Simulation summary

Crystal  Space group  Case  Method  Shear modulus [GPa]  Young's modulus [GPa]
elpasolite MoNaCs2Cl6  -  -  r2SCAN+U+rVV10  16  40
rhombohedral VInO3  #161  -  r2SCAN+U  76  200
monoclinic IrGa2O6  #5  -  r2SCAN  89  232
tetragonal CuSrLiGeSe4  #82  -  r2SCAN+rVV10  21  54
rhombohedral AlCoO3  #148  -  r2SCAN  158  396
tetragonal Fe2MnV4  #139  -  r2SCAN  80  195
orthorhombic Nb4BN2  #63  -  r2SCAN  126.8  330
(H3O)Fe(AsF6)2F  Pnma  -  r2SCAN+U+rVV10  13  33
RbSbO3  P-31c  -  r2SCAN  35  89
La2FeCrO6  P21/c  -  r2SCAN+U  89  230
orthorhombic SnK2Te3  #64  -  r2SCAN  9  23
monoclinic BP3O6N2  #5  -  r2SCAN+rVV10  76  154
tetragonal Cu2Nd2SrO6  #139  -  r2SCAN  70  180
rocksalt scandium arsenide  #225  NM calculation  r2SCAN  61.4  151
trigonal VNb2S4  #162  -  r2SCAN+rVV10  77  185
tetragonal Pd7Ir4Mn9  #99  -  r2SCAN  85  217
trigonal Be2MgP2  #164  -  r2SCAN  64  157
cubic WTiTh2N6  #225  -  r2SCAN  145  368
MoP2S2  P3m1  -  r2SCAN+rVV10  30  73
orthorhombic cadmium germanium nitride  #33  -  r2SCAN  76  196
rhombohedral MoLiO3  #161  -  r2SCAN  102  246
tetragonal BeHgTe2  #122  -  r2SCAN+rVV10  25  64
TaAu2  I4/mmm  -  r2SCAN  31  88
hexagonal Ni17Fe3Ge4  #189  -  r2SCAN  71  190
monoclinic ZnBeIr2MgY  #8  -  r2SCAN  59  156
orthorhombic Zn3Mn4Hf2C3  #63  -  r2SCAN  107  246
triclinic molybdenum(V) oxide  #2  -  r2SCAN+U  30  73
rhombohedral InAlB2O6  #148  -  r2SCAN  107  271
Na6P4O10·4H2O  P-1  -  r2SCAN+rVV10  22  56
tetragonal Th3SeS2  #139  -  r2SCAN  37  99
Mg4(BH4)(BO3)2F  P21/c  -  r2SCAN+rVV10  45  116
monoclinic GaFe3Rb4O8  #9  -  r2SCAN+U  28  71